Computed values

Ti6Al3C2N (P6322)
functional: LDA
remark: doubtful: it includes the strain energy of another functional's geometry
excess enthalpy over a mechanical mixture of P63/mmc Ti₂AlN and P63/mmc Ti₂AlC: -11.48 meV/atom